* Mg₂CdZn₃O₆ [No. 146], +2.4% uniaxial strain along [0001]: HSE03 theoretical minimum vertical band gap 2.639 eV